Computed values

Hf<sub>2</sub>TeSH<sub>2</sub>Br<sub>2</sub> [Pm] by HSE06+D3 → crystallographic density D<sub>x</sub> 7.182 g/cm3, avg. NN distance r<sub>NN</sub> 2.373 Å, mean bond length at the S site for 6-fold coordination 2.582 Å, mean bond length at the Te site for 6-fold coordination 2.858 Å
Ni<sub>8</sub>InAu<sub>3</sub>Zn<sub>4</sub> [Immm] by r²SCAN → crystallographic density D<sub>x</sub> 11.48 g/cm3, avg. NN distance r<sub>NN</sub> 2.584 Å, unit-cell edge length a 5.504 Å, lattice constant b 6.868 Å, unit-cell edge length c 11.00 Å, mean bond length at the Au site for 12-fold coordination 2.646 Å
HfMoS<sub>2</sub>TeSe [Imm2] by r²SCAN → crystallographic density D<sub>x</sub> 6.449 g/cm3, avg. NN distance r<sub>NN</sub> 2.524 Å, unit-cell edge length a 7.237 Å, lattice constant b 7.483 Å, unit-cell edge length c 10.37 Å, mean bond length at the Hf site for 6-fold coordination 2.626 Å
ordered Sc<sub>5</sub>Sn<sub>0.5</sub>Si<sub>0.5</sub>Se<sub>4</sub> [P4/m] by r²SCAN → crystallographic density D<sub>x</sub> 4.845 g/cm3, avg. NN distance r<sub>NN</sub> 2.703 Å, unit-cell edge length a 8.747 Å, unit-cell edge length c 5.502 Å, mean bond length at the Sn site for 6-fold coordination 2.802 Å, mean bond length at the Si site for 6-fold coordination 2.654 Å
Pt<sub>8</sub>AgPd<sub>3</sub>Ge<sub>4</sub> [Cm] by r²SCAN → crystallographic density D<sub>x</sub> 15.33 g/cm3, avg. NN distance r<sub>NN</sub> 2.477 Å, unit-cell edge length a 7.997 Å, lattice constant b 7.909 Å, unit-cell edge length c 7.806 Å, β (conventional cell) 91.53 degrees
WSeO6 [P312] by r²SCAN → crystallographic density D<sub>x</sub> 7.326 g/cm3, avg. NN distance r<sub>NN</sub> 1.806 Å, mean bond length at the Se site for 6-fold coordination 1.790 Å, mean bond length at the W site for 6-fold coordination 1.920 Å
Cs<sub>5</sub>KS<sub>6</sub> [Amm2] by r²SCAN → crystallographic density D<sub>x</sub> 3.215 g/cm3, avg. NN distance r<sub>NN</sub> 2.774 Å, unit-cell edge length a 6.382 Å, lattice constant b 16.00 Å, unit-cell edge length c 9.063 Å, mean bond length at the K site for 6-fold coordination 3.270 Å
ordered Ta<sub>0.5</sub>Nb<sub>0.5</sub>CoP [Pmn2<sub>1</sub>] by r²SCAN → crystallographic density D<sub>x</sub> 10.02 g/cm3, avg. NN distance r<sub>NN</sub> 2.337 Å, unit-cell edge length a 3.571 Å, lattice constant b 6.095 Å, unit-cell edge length c 6.906 Å, mean bond length at the Ta site for 13-fold coordination 2.738 Å
WPd<sub>7</sub>Pt [Imm2] by r²SCAN → crystallographic density D<sub>x</sub> 13.86 g/cm3, avg. NN distance r<sub>NN</sub> 2.689 Å, unit-cell edge length a 3.930 Å, lattice constant b 8.272 Å, unit-cell edge length c 8.284 Å, mean bond length at the Pt site for 12-fold coordination 2.783 Å
ordered Li<sub>2</sub>SiSe<sub>2.5</sub>S<sub>0.5</sub> [Cm] by GGA-PBEsol → crystallographic density D<sub>x</sub> 3.208 g/cm3, avg. NN distance r<sub>NN</sub> 2.327 Å, unit-cell edge length a 7.053 Å, lattice constant b 12.22 Å, unit-cell edge length c 6.138 Å, β (conventional cell) 91.10 degrees
Ge2TeSe4S2 [Cm] by r2SCAN+rVV10 → crystallographic density D<sub>x</sub> 5.080 g/cm3, avg. NN distance r<sub>NN</sub> 2.518 Å, unit-cell edge length a 15.98 Å, lattice constant b 3.653 Å, unit-cell edge length c 7.544 Å, β (conventional cell) 104.3 degrees
BaSr<sub>4</sub>Ca [Amm2] by GGA-PBEsol → crystallographic density D<sub>x</sub> 2.860 g/cm3, avg. NN distance r<sub>NN</sub> 4.115 Å, unit-cell edge length a 6.837 Å, lattice constant b 12.47 Å, unit-cell edge length c 7.192 Å, mean bond length at the Ba site for 12-fold coordination 4.170 Å
ordered BiAsSe<sub>2</sub>Te<sub>0.75</sub>S<sub>0.25</sub> [Pm] by rev-vdW-DF2 → crystallographic density D<sub>x</sub> 6.676 g/cm3, avg. NN distance r<sub>NN</sub> 2.738 Å, unit-cell edge length a 7.060 Å, lattice constant b 4.040 Å, unit-cell edge length c 19.19 Å, β (conventional cell) 97.48 degrees
PdCu<sub>2</sub>Ag<sub>6</sub> [Immm] by r²SCAN → crystallographic density D<sub>x</sub> 10.29 g/cm3, avg. NN distance r<sub>NN</sub> 2.777 Å, unit-cell edge length a 3.942 Å, lattice constant b 8.469 Å, unit-cell edge length c 8.511 Å, mean bond length at the Cu site for 12-fold coordination 2.804 Å
ZrIrSn [Pnma] by r²SCAN → crystallographic density D<sub>x</sub> 11.33 g/cm3, avg. NN distance r<sub>NN</sub> 2.733 Å, unit-cell edge length a 6.993 Å, lattice constant b 4.288 Å, unit-cell edge length c 7.864 Å, mean bond length at the Zr site for 8-fold coordination 2.960 Å
LuY2La2P5 [C2/m] by r²SCAN → crystallographic density D<sub>x</sub> 5.306 g/cm3, avg. NN distance r<sub>NN</sub> 2.848 Å, unit-cell edge length a 12.96 Å, lattice constant b 5.832 Å, unit-cell edge length c 9.176 Å, β (conventional cell) 134.9 degrees
In<sub>3</sub>Ge [I4/mmm] by r²SCAN → crystallographic density D<sub>x</sub> 7.036 g/cm3, avg. NN distance r<sub>NN</sub> 3.174 Å, unit-cell edge length a 5.171 Å, unit-cell edge length c 7.364 Å, mean bond length at the In site for 14-fold coordination 3.384 Å, mean bond length at the Ge site for 14-fold coordination 3.384 Å
Pb<sub>5</sub>SnSe<sub>6</sub> [P2/m] by HSE → crystallographic density D<sub>x</sub> 7.771 g/cm3, avg. NN distance r<sub>NN</sub> 3.059 Å, unit-cell edge length a 7.527 Å, lattice constant b 4.343 Å, unit-cell edge length c 10.64 Å, β (conventional cell) 90.00 degrees
Li2CO3 [P63/mmc] by HSE → crystallographic density D<sub>x</sub> 2.141 g/cm3, avg. NN distance r<sub>NN</sub> 1.603 Å, unit-cell edge length a 4.879 Å, unit-cell edge length c 5.561 Å, mean bond length at the Li site for 6-fold coordination 2.260 Å; vs observed: Li2CO3 (C2/c): density 2.111 g/cm³ (298 K)
CaCu<sub>2</sub>Pd<sub>2</sub>Zn<sub>2</sub> [Imm2] by r²SCAN → crystallographic density D<sub>x</sub> 7.791 g/cm3, avg. NN distance r<sub>NN</sub> 2.547 Å, unit-cell edge length a 5.049 Å, lattice constant b 6.588 Å, unit-cell edge length c 6.546 Å, mean bond length at the Cu site for 11-fold coordination 2.755 Å
HgMg2SeSTe [Cm, monoclinic] by HSE → crystallographic density D<sub>x</sub> 4.817 g/cm3, avg. NN distance r<sub>NN</sub> 2.578 Å, unit-cell edge length a 7.447 Å, lattice constant b 12.89 Å, unit-cell edge length c 10.51 Å, β (conventional cell) 90.03 degrees
CdHgTeS [Cc] by HSE → crystallographic density D<sub>x</sub> 6.489 g/cm3, avg. NN distance r<sub>NN</sub> 2.633 Å, mean bond length at the S site for 4-fold coordination 2.583 Å, mean bond length at the Te site for 4-fold coordination 2.825 Å
SrGe<sub>2</sub>O<sub>5</sub> [P-1] by GGA-PBEsol → crystallographic density D<sub>x</sub> 5.415 g/cm3, avg. NN distance r<sub>NN</sub> 1.869 Å, unit-cell edge length a 5.563 Å, lattice constant b 5.644 Å, unit-cell edge length c 6.946 Å, mean bond length at the Sr site for 8-fold coordination 2.567 Å
NbAu<sub>8</sub> [I4/mmm] by r²SCAN → crystallographic density D<sub>x</sub> 17.44 g/cm3, avg. NN distance r<sub>NN</sub> 2.858 Å, unit-cell edge length a 8.989 Å, unit-cell edge length c 3.931 Å, mean bond length at the Au site for 12-fold coordination 2.931 Å